## α-quartz SiO$_{2}$, $\mathrm{O_{i}}$–$\mathrm{Sn_{Si}}$ complex, charge +2, spin 1, about C1 symmetry, nucleus: O with 1 Si at 1.62 Å and 1 Sn at 1.94 Å, 2.61 Å from the atom with the most spin
r²SCAN on HSE06 geometries results
remark: in a test radical the isotropic part was over 25% off the all-electron value
¹⁷O A$_{iso}$: -4.11 MHz
¹⁷O dipolar hyperfine coupling T (A∥ = a$_{iso}$ + 2T): -3.28 MHz

## zinc blende SiC, $\mathrm{P_{i}}$, charge +5, no free-carrier scattering
HSE06 (partly with r²SCAN force constants) + T-matrix and Boltzmann transport results
remark: the same calculation in r2SCAN missed its lab check on dopants that give free carriers; the defect's scattering is probably a little low; may not be converged in the phonon mesh; rough, as it's largely extrapolated to long waves
κ$_{lat}$(300 K) at a defect concentration of 1×10²¹ cm⁻³: 119 W/m·K

## addition MoO$_{2}$I$_{2}$(g) + H$_{2}$O(g) → MoO(OH)$_{2}$I$_{2}$(g)
transition-state theory with Eckart tunneling on ωB97M-V//ωB97X-D3(BJ) results
remark: not checked against measurements; may be far slower at low pressure
common logarithm of the high-pressure limiting rate coefficient in cm³ molecule⁻¹ s⁻¹ at 100 °C: -24.4
common logarithm of the high-pressure limiting rate coefficient in cm³ molecule⁻¹ s⁻¹ at 200 °C: -22.2
common logarithm of the high-pressure limiting rate coefficient in cm³ molecule⁻¹ s⁻¹ at 300 °C: -20.8
common logarithm of the high-pressure limiting rate coefficient in cm³ molecule⁻¹ s⁻¹ at 400 °C: -19.7

## HF adsorbate on OH/NH-terminated β-Si$_{3}$N$_{4}$(0001) (6.0 OH nm⁻², 6.0 NH nm⁻²), coverage 0.67 per nm², intact
RPA+rSE@PBEsol//r²SCAN+rVV10 results
remark: not checked against measurements; the surface is metastable, as it has a lower form
adsorption energy (negative if bound): -0.50 eV

## wurtzite AlN co-doped with Ca (4.17% of cation sites) and Ge (4.17% of cation sites), stress-free, one quasi-random Al44Ca2Ge2N48 cell, single domain
PBEsol results
remark: not checked against measurements
piezoelectric stress constant e33: 1.55 C/m2
piezoelectric stress constant e31: -0.61 C/m2
piezoelectric stress constant e15: -0.36 C/m2
e31,f: -1.12 C/m2

## O-precovered (12.1 atoms/nm²) Si termination of tetragonal MoSi$_{2}$(112) with one Br adatom added, 1.24 nm² cell
r²SCAN+rVV10//rev-vdW-DF2 results
remark: the same calculation in rev-vdW-DF2 missed its lab check on clean surfaces; the surface itself rearranges; the layer has a lower arrangement that the search missed; may include a further rebuilding of the surface
adsorption energy E$_{ads}$ (negative = bound): -2.87 eV
E$_{ads}$ − E$_{ads}$(clean surface), positive if weaker: 0.49 eV

## Fe–Te pair (neutral atoms, isolated), lowest electronic state found
scalar-relativistic r²SCAN results
energy of the HOMO with the atoms 1.3 Å apart: -5.38 eV
energy of the HOMO with the atoms 1.4 Å apart: -5.01 eV
energy of the HOMO with the atoms 1.5 Å apart: -4.83 eV
energy of the HOMO with the atoms 1.6 Å apart: -5.31 eV
energy of the HOMO with the atoms 1.8 Å apart: -5.16 eV
energy of the HOMO with the atoms 2 Å apart: -5.04 eV

## cyclo[C(CH$_{2}$CH$_{3}$)CH$_{2}$CH$_{2}$CHCH](ads) on CoSi$_{2}$(110), Co/Si-terminated
rev-vdW-DF2 results
remark: this method missed its lab check
formation energy relative to CH$_{4}$(g) and H$_{2}$(g): 5.30 eV

## Si$_{0.5}$Ge$_{0.5}$(100)-(2×1), one H per dimer atom, with 0.8 H per nm² then replaced by Cl, reaction H(surface) + 1/2 Cl2(g) → Cl(surface) + 1/2 H2(g), 1.23 nm² cell
rev-vdW-DF2//r²SCAN+rVV10 results
remark: r2SCAN+rVV10 missed its lab check on metals; one random arrangement of the alloy
cumulative average reaction energy up to this coverage, starting from zero: -1.72 eV

## c-BN, $\mathrm{O_{N}}$, charge -1, atom: B with 3 N at 1.53 Å and 1 B at 1.64 Å, 2.3 Å from the defect
PBEsol ΔSCF on r²SCAN geometries results
remark: such values missed their lab check, which had only other elements
B 1s BE shift vs. pristine crystal: -2.77 eV

## reaction Ni(acac)2(g) + 2 SiH3CH3(g) → NiSi2(s) + 2 CH3C(O)CHCCH2(g) + 2 HCHO(g) + 5 H2(g), acac: acetylacetonate
CCSD(T) with measured sublimation enthalpies and rev-vdW-DF2's formation energy of the solid results
ΔH$_{rxn}$(298 K): 5.55 eV

## I atom transfer from adsorbed SiIN(CH$_{3}$)$_{2}$ to the Si-terminated C54-TiSi$_{2}$(111) surface, leaving SiN(CH$_{3}$)$_{2}$*
rev-vdW-DF2 results
transition-state Si–I bond length for the bond being broken: 3.34 Å
transition-state imaginary-mode wavenumber with immobile slab atoms, sign dropped: 24 cm^-1
net atomic Bader charges summed over the adsorbate in the transition state: -0.36 e
ZPVE correction to the forward barrier height: -0.03 eV

## amorphous HfO$_{2}$ surface with an F coverage of 6.7 nm⁻², etch step *HfF5 + HCl(g) → *HfF5-Cl + H (on 1 O) (HCl splitting its H-Cl bond), at a site where one Hf atom starts bonded to F at 1.89, F at 2.06, F at 2.09, F at 2.15, F at 2.16, O at 1.96 Å, 1.19 nm² cell
r²SCAN+rVV10 results
remark: not checked against measurements; one patch of a glass that a learned potential made; one site of one small amorphous model; the surface is metastable, as it has a lower form
E$_{ads}$ of the reactant prior to reaction (more negative = stronger binding): -0.40 eV
reaction energy relative to the separated reactants: -0.34 eV

## wet-etch step in which aqueous OH⁻ breaks the Si-Ge bond of the SiGe cluster model SiH$_{2}$F-GeH$_{3}$, 3 further explicit waters, etchant at 1 mol/L, associative path
LC-ωPBE-D3(BJ)/SMD//B3LYP-D4 results
remark: this method missed its lab check
ΔG$_{RC}$ relative to isolated reactants (T = 25 °C): 36.4 kJ mol⁻¹
G$_{rel}$ of the 1st intermediate (adduct, T = 25 °C, referenced to separated reactants): -18.1 kJ mol⁻¹
ΔG$_{TS2}$ relative to the free reactants (Si-Ge breaking, T = 25 °C): 4.4 kJ mol⁻¹
second-intermediate free energy referenced to the free reactants (bond broken, entering group bonded to the centre, 25 °C): -6.6 kJ mol⁻¹
G(TS3, H transfer) − G(isolated reactants) at 25 °C: -8.6 kJ mol⁻¹
G$_{rel}$ of the product complex (25 °C, reference: infinitely separated reactants): -95.0 kJ mol⁻¹

## gaseous IrOF4, name: tetrafluorooxoiridium
ωB97M-V//ωB97X-D3(BJ) results
weight of Ir-centered 5d orbitals in the relaxed anion's excess-electron orbital: 65 %
weight of F-centered 2p orbitals in the relaxed anion's excess-electron orbital: 34 %
RMS radius of the excess-electron orbital in the relaxed anion: 1.4 Å

## amorphous In-Zn-O with In:Zn = 5:1, O atom (bonded to 3 In and 1 Zn; to 4 In and 1 Zn without the defect; 3.32 Å from the defect) at an O vacancy (charge 0; the missing O was bonded to 4 In; nearest metals In at 1.8 Å, In at 2.0 Å, In at 2.8 Å, In at 2.8 Å and In at 3.7 Å)
r2SCAN results
remark: not checked against measurements; a learned potential made the glass; the structure isn't a minimum in HSE06; it may ionize in a larger cell; includes a lasting rearrangement of the glass; with the core hole its sign may differ
initial-state chemical shift of the O 1s binding energy from its mean in the defect-free film: -0.44 eV
initial-state O 1s core-level binding energy shift relative to the same atom in the defect-free structure: -0.27 eV